Computed values

[r2SCAN on r2SCAN+rVV10 geometries] AlN(10-10), with one OH on each top Al and one H on each top N, Cl atom (bonded to Ti; one of 4 alike) of intact adsorbed TiCl4, coverage 1.08 per nm² (remark: the surface is metastable, as it has a lower form): Bader charge of Cl (ground state) = -0.60 e, Bader charge of Cl (with the core hole, counting its charge) = 0.05 e, adsorbate's gain of Bader electrons with the core hole (which overstates the charge transfer) = 0.13, range of the initial-state Cl 2p3/2 shifts over the like atoms (highest less lowest) = 0.30 eV
[HSE06 on r2SCAN geometries] amorphous 4:1:1 indium-gallium-zinc oxide, O atom (bonded to 3 In; 1.81 Å from the defect) at interstitial H (charge -1; as a hydroxyl; nearest metals In at 2.6 Å, In at 2.7 Å, In at 2.7 Å, In at 3.0 Å and In at 3.1 Å) (remark: such values missed their lab check; a learned potential made the glass; it may ionize in a larger cell; metals trap two of the electrons, and in HSE06 such forms are almost never as stable as charge +1): quadrupole coupling C_Q of ¹⁷O = 4.04 MHz
[hybrid DFT (HSE06)] SiO2 on strained Si0.5Ge0.5(001) lattice-matched in plane to Si, Ge atom (bonded to 1 H at 1.68 Å, 1 Si at 2.36 Å and 2 Ge at 2.38 to 2.41 Å; bonded to the added H; 7.5 Å into the Si0.5Ge0.5 from the interface) at interstitial H (charge +1; 8.3 Å into the Si0.5Ge0.5 from the interface) in a stack (remark: one small model of the interface; the alloy is an ordered stand-in): intrinsic-atomic-orbital (IAO) charge of Ge (ground state) = 0.18 e
[rev-vdW-DF2//r2SCAN+rVV10] LaCl3 bulk (P63/m), etch reaction LaCl3(s) + 2 CF3COOH(g) → LaCl(CF3COO)2(g) + 2 HCl(g) (remark: only r2SCAN+rVV10 has a lab check's verdict): overall reaction energy per atom removed = 2.74 eV
[rev-vdW-DF2] the reaction RuCp2* → Ru(Cp)* + (Cp)* on Al-terminated RuAl(100) precovered with 22.3 Ru per nm², 1.61 nm² cell (remark: this method missed its lab check on clean surfaces' barriers; an adsorbate's ring lies on the surface, and has nearly left its metal; it may split as it lands; the program warned about an electronic state; the search may have missed a lower arrangement of the layer): activation barrier from the adsorbed reactant = 0.09 eV
[ωB97X-D3(BJ)] the transition state of the gas-phase abstraction SiCl(CH3)3 + NH2 → SiCl(CH2)(CH3)2 + NH3, doublet path: magnitude of the imaginary frequency = 1808 cm-1, total Hirshfeld charge on the first reactant's atoms = 0.04 e, net spin population on the first reactant's atoms = 0.47
[DFT (r2SCAN)] amorphous 5:1:6 indium-gallium-zinc oxide, O atom (bonded to 3 In and 1 Zn; 2.82 Å from the defect) at interstitial H (charge -1; as a hydroxyl; nearest metals Zn at 2.6 Å, In at 2.7 Å, Ga at 2.8 Å, In at 2.9 Å and In at 2.9 Å) (remark: not checked against measurements; a learned potential made the glass; it may ionize in a larger cell; metals trap two of the electrons, and in HSE06 such forms are almost never as stable as charge +1; without the cell's charged background, about 0.2 eV higher per unit of positive charge; with the core hole its sign may differ): initial-state O 1s binding-energy shift (relative to its element's mean in the defect-free film) = 0.01 eV, initial-state O 1s binding-energy shift (relative to the same atom without the defect) = -0.06 eV
[PBEsol ΔSCF on r2SCAN geometries] 4H-SiC (P6_3mc), pair made of scandium incorporated on the silicon sublattice and a hydrogen interstitial, 4H polytype, charge -2, on the Si site with 4 C at 1.88 to 1.89 Å, atom: Si with 4 C at 1.83 to 1.93 Å, 1.8 Å from the defect (remark: such values missed their lab check; the frozen core may make Si's shifts 10 to 20% too large): core-level Si 2p binding-energy shift (relative to the same site in the perfect crystal) = -0.95 eV, core-level Si 2p binding-energy shift (relative to the mean over Si's sites in the perfect crystal) = -0.97 eV
[LAK on r2SCAN geometries] In_Cd-doped wurtzite CdS (P63mc, 1.39% of Cd sites, 2.8×10²⁰ cm⁻³), periodically arranged neutral impurities, cell dimensions from r2SCAN+rVV10 for the undoped crystal, no spin-orbit interaction (remark: the same calculation in HSE06 missed its lab check): theoretical change in the band gap on doping (between the host-like band edges) = -0.034 eV
[DFT (LDA)] Ca-Nb co-doped wurtzite GaN with 25% Ca and 12.5% Nb on the cation sites, σ = 0, Ga30Ca12Nb6N48 SQS (one configuration), homogeneous P reversal, wurtzite → h-BN-like → inverted wurtzite (remark: not checked against measurements): switching barrier = 182.9 meV per formula unit, energy of the reversed state relative to the start, with the dopants left in place = 10.8 meV per formula unit, spontaneous polarization (half the charge switched along c) = 118.6 μC/cm²
[r2SCAN+rVV10//rev-vdW-DF2] decomposition of surface-bound SiH2Cl2 to surface-bound SiH2Cl and chlorine adatom on Rh(100) (remark: the same calculation in rev-vdW-DF2 missed its lab check; it probably has a faster way to split; no saddle was found on the path; a reactant or product has no intact minimum; further bonds break past the saddle): energy of the proposed path's top above the adsorbed reactant = 0.00 eV, energy of the proposed path's top relative to the gas-phase reactant = -0.87 eV
[rev-vdW-DF2] OH-terminated amorphous HfO2 (6.7 OH nm⁻²), band of the bend of OH bonded to two Hf (mixed with the symmetric Hf-O stretch of OH bonded to two Hf; the 5th highest in wavenumber of 5 such; 2 modes per cell) at the reacting site before the step O-H* + MoO2Cl2 → O-MoO2Cl* + HCl, supercell cross-section 1.2 nm² (remark: not checked against measurements; one small patch, and a learned potential made the glass; less sure, as it couples to atoms that were held): infrared intensity (per cell, field normal to the surface) = 22 km/mol
[DFT-PBEsol] Ru(0001) with no preadsorbed species, band of the symmetric W-F stretch of F bonded to W (one mode per cell) at the reacting site after the step WF5* → WF4* + F* (earlier: WF6 dissociates at its bond to F), supercell cross-section 1.0 nm² (remark: such values missed their lab check in r2SCAN+rVV10; the product may have lower forms): harmonic wavenumber = 687 cm-1
[r2SCAN molecular dynamics] InGaZnO4, oxygen recoil atom, layered, Ga/Zn-ordered structure, axes b < a < c, bonded to 3 In and 1 Zn, 182-atom cell at 0 K, kicked about 3° off [001], 60° from pointing at a bonded neighbour, on a line that passes 1.7 Å from the Zn atom 4.1 Å ahead (remark: may be off, as a trajectory didn't conserve energy well): farthest excursion of the struck atom (after a recoil of 14.3 eV) = 3.96 Å
[r2SCAN+rVV10 with HSE06 band edges] ordered GeSe0.75S0.25 (P-1), tellurium incorporated on the sulfur sublattice, chemically ordered alloy, growth conditions giving the lowest formation energy, Δμ(Te) = -0.13 eV, Δμ(S) = -0.6 eV with respect to elemental Te and S (remark: not checked against measurements): formation energy with Fermi level at valence band top (charge 0) = 0.19 eV, formation energy with Fermi level in mid gap = 0.19 eV
[DFT (r2SCAN)] amorphous In-Zn oxide (In:Zn = 1:2), H atom (neighbours In at 1.88 Å (which has 4 O), Zn at 2.00 Å (4 O), In at 2.24 Å (5 O); nearest O at 2.51 and 2.54 Å) at interstitial H (charge -1; as H on metal; nearest metals In at 1.9 Å, Zn at 2.0 Å, In at 2.2 Å, In at 3.2 Å and In at 3.2 Å) (remark: such values missed their lab check, which had only other elements; a learned potential made the glass; usually not the lowest form at this charge; the sign means little, as η is near 1): quadrupole coupling C_Q of ²H = 0.033 MHz, field-gradient asymmetry η = 0.89
[DFT (r2SCAN)] Al (Fm-3m), substitutional potassium dopant: magnetic moment of K = 0 μB, relaxation volume = 23.2 Å³, shortest K-Al distance = 2.98 Å
[HISS] an As dangling bond (backed by two Ga and one Al) with added H near the interface of Al2O3 on As-terminated GaAs(001), 1.0 Å into the GaAs from interface 2, the lower As-terminated (001) face of GaAs against Al2O3 (remark: one site in one model; a lower structure may be missing; not checked against measurements): binding energy (positive if bound) relative to a free H atom (Fermi level at the VBM of GaAs) = 1.72 eV, binding energy (positive if bound) relative to a free H atom (Fermi level at mid-gap of GaAs) = 1.90 eV, binding energy (positive if bound) relative to a free H atom (Fermi level at the CBM of GaAs) = 1.99 eV
[r2SCAN+rVV10] individual Co adatom on Pt(111) in the presence of 0.25 ML of coadsorbed I (remark: not checked against measurements; the adatom is metastable, as it's lower once it enters or rearranges the surface; it may sink or react before it hops; the slab's magnetism may be an artefact; the added element's arrangement is assumed): hopping diffusion barrier in the easiest direction = 0.527 eV
[hybrid DFT (HSE06)] h-BN (P6_3/mmc), pair made of a nitrogen antisite on the boron site and a nitrogen antisite on the boron site, at the measured lattice, charge -1, spin 1/2, about C1 symmetry, nucleus: B with 3 N at 1.45 to 1.48 Å, 2.49 Å from the atom with the most spin (remark: a lower, rearranged state exists; in a test radical the isotropic part was over 25% off the all-electron value): principal ¹¹B hyperfine value (smallest in size) = 6.72 MHz, principal ¹¹B hyperfine value (middle in size) = 9.30 MHz, principal ¹¹B hyperfine value (largest in size) = 14.9 MHz, core-polarization part of the isotropic ¹¹B hyperfine coupling = -3.56 MHz
[DFT (LDA)] holmium-doped Hf0.5Zr0.5O2 in the polar Pca2_1 phase, Ho on 12.5% of cation sites with compensating V_O on 3.12% of O sites, unstressed, disorder represented by a single Hf14Zr14Ho4O62 quasirandom cell: mean static permittivity (at fixed strain) = 24.9, static permittivity along the long axis a (at fixed strain) = 20.9, static permittivity along b (at fixed strain) = 24.9, static permittivity along the polar axis c (at fixed strain) = 28.8
[DFT (LDA)] Ti-site co-substituted BaTiO3 perovskite (1 Mg + 1 W, 8-f.u. cell), lowest-energy configuration found, zero stress, space group Cm, pseudocubic axes with a ≤ b ≤ c (remark: not checked against measurements; includes local shifts around the defects): mean polar displacement of Ti along a = 0.048 Å, mean polar displacement of Ti along b = 0.048 Å, mean polar displacement of Ti along c = 0.084 Å
[DFT (r2SCAN)] AlP (F-43m) with 6.25% of the P atoms replaced by S (1.5×10²¹ cm⁻³), periodically doped with neutral impurities, r2SCAN cell parameters from before doping, excluding SOC (remark: not checked against measurements): Fermi level above the conduction band edge = 0.507 eV
[r2SCAN+rVV10] 2H-MoS2 (space group P63/mmc) with Br replacing 1% of the S atoms (3.7×10²⁰ cm⁻³), bulk layered crystal, periodic array of neutral dopants, at the undoped r2SCAN+rVV10 lattice, site symmetry m (remark: not checked against measurements; another form is close in energy, and other methods may prefer it): mean nearest-neighbor distance of Br = 2.665 Å, shortest nearest-neighbor distance of Br = 2.607 Å, longest nearest-neighbor distance of Br = 2.781 Å, displacement of Br from the lattice site = 0.33 Å, magnetic moment per dopant = 1 μB, mean nearest-neighbor distance of the replaced atom in the undoped host = 2.405 Å
[r2SCAN ΔSCF on r2SCAN+rVV10 geometries] bare wurtzite ZnO(10-10) surface, N atom (in C2H6N; bonded to 2 C, and to 2 Zn of the surface) of the adsorbed product of the step ZrCp(NMe2)3 → Zr(C5H5)(NMe2)2* + NMe2*, θ = 0.75 nm⁻² (remark: not checked against measurements; the product may have lower forms): core-level N 1s binding-energy shift (relative to N bonded to 2 C and Zr in gaseous ZrCp(NMe2)3, a mean over 3 such atoms) = 0.03 eV, initial-state part of the N 1s shift (relative to N bonded to 2 C and Zr in gaseous ZrCp(NMe2)3, a mean over 3 such atoms) = 1.18 eV, final-state (screening) part of the N 1s shift (relative to N bonded to 2 C and Zr in gaseous ZrCp(NMe2)3, a mean over 3 such atoms) = -1.15 eV
[binary-encounter-Bethe (BEB) theory on G0W0 levels//ωB97X-D3(BJ)] gaseous AlCl2(SMe), name: dichloro(methanethiolato)aluminium (remark: this method missed its lab check): peak total electron-impact ionization cross section = 16.3 Å²
[RPBE-D3(0) on r2SCAN+rVV10 geometries] one hydrogen atom on free-standing monolayer hexagonal BN with a four-atom pore made by removing one B and its three neighbours (remark: r2SCAN+rVV10 missed the one such barrier measured; bonds of the sheet break open; partly strain, at r2SCAN+rVV10's lattice constant): energy relative to the free atom (at the transition state for passing through) = -1.28 eV, energy relative to ½ H2 (at the transition state for passing through) = 1.00 eV, energy relative to an adatom on the pristine sheet (at the transition state for passing through) = -1.24 eV
[LDA on r2SCAN+rVV10 geometries] a free-standing (011) film of 6 cation layers cut from polar orthorhombic (Pca21) Hf0.5Zr0.5O2, polar axis c, Hf and Zr in alternate planes, 1×2 cell, with 1 × (O²⁻ added on the positive face and O²⁻ taken off on the negative face) per 75 Å² cell (remark: not checked against measurements; the bare film is only metastable): energy change from the bare film (per pair of charges put on the faces, negative if favorable) = -2.417 eV
[rev-vdW-DF2//r2SCAN+rVV10] fluorinated β-Ga2O3 (010) surface with an F coverage of 11.6 nm⁻², ligand transfer F* + B(CH3)3 → CH3* + BF(CH3)2, which hands CH3 to a top Ga atom (originally bonded to 3 F and 2 O), 1.37 nm^2 surface supercell (remark: r2SCAN+rVV10 missed its lab check on barriers; the surface is metastable, as it has a lower form): activation barrier (from the adsorbed state) = 0.38 eV, transition-state energy (relative to the separated reactants) = -0.02 eV, reverse barrier (from the adsorbed products) = 1.47 eV, overall barrier (largest rise from any state to a later one, desorption included) = 0.83 eV
[PBEsol ΔSCF on r2SCAN geometries] zinc-blende CdTe (F-43m), Cl on Te's site next to Na on Cd's site, charge 0, atom: Cl with 1 Na at 2.69 Å and 3 Cd at 2.86 to 2.88 Å, part of the defect (remark: such values missed their lab check, which had only other elements): core-level Cl 2p binding-energy shift (relative to Cl on Te's site at charge +1) = -0.06 eV
[r2SCAN+rVV10 on rescaled r2SCAN geometries] WN (Pm-3m), V_W–Cl complex, Cl surrounded by 3 W and 7 N, with matrix N pushed off the regular sites (remark: not checked against measurements; the lowest interstitial has a host atom off its site, which may take a high barrier to reach; in the undisturbed crystal it would dissolve less, bind to vacancies much more strongly and perhaps move faster): binding energy of interstitial Cl to the vacancy (positive if they attract, without zero-point energy) = 4.10 eV, binding energy of interstitial Cl to the vacancy (positive if they attract, with zero-point energy from r2SCAN) = 4.11 eV
[DFT (r2SCAN)] CuAl2 (I4/mcm), free-standing 1.12 nm thick (101) film, 18 atomic layers, both faces Al-terminated and cut 0.34 Å above the next Cu layer, with 4.3 O atoms/nm² adsorbed in an ordered layer on the top face, 300 K, current along [1-1-1] (remark: not checked against measurements; for the clean film: partly reconstructed from the ideal cut): ratio to the clean film's ballistic conductance (along the same crystal direction) = 0.854